DFT results

| Crystal | Space group | Case | Method | Remark | Result |
|---|---|---|---|---|---|
| Nb2Pt3 | Fmmm | - | r²SCAN | - | average volume per atom 16.0 Å³ per atom |
| Mo<sub>3</sub>Pd<sub>13</sub> | #38 | - | OFR2 | - | density of states within about 0.4 eV of the Fermi energy 0.922 states/eV per atom |
| SnSi<sub>7</sub>C<sub>8</sub> | #42 | - | r²SCAN | - | formation energy -0.19 eV/atom |
| IrCoGe2 | Fm-3m | - | SCAN+rVV10 | doubtful: it includes the strain energy of another functional's geometry | formation energy -0.12 eV/atom |
| Pb4Sn2S2Te3Se | Amm2 | - | r²SCAN | - | average volume per atom 31.5 Å³ per atom |
| Zn<sub>2</sub>CdTe<sub>3</sub> | #36 | neutral cadmium-on-zinc antisite defect, relative to the pure elements, supercell of 36 atoms | HSE06 | doubtful: it includes the strain energy of another functional's geometry | formation energy 0.15 eV |
| BaGa3Al4 | P4/mmm | La substituting for Ba, 1 in 4 | r²SCAN | - | density of states within about 0.4 eV of the Fermi energy 0.261 states/eV per atom |
| Cd5Hg2ZnS8 | P1 | neutral Hg-on-Cd antisite (site 4 of 5), 32-atom cell, from the pure elements | r2SCAN+rVV10 | doubtful: it includes the strain energy of another functional's geometry | formation energy 1.18 eV |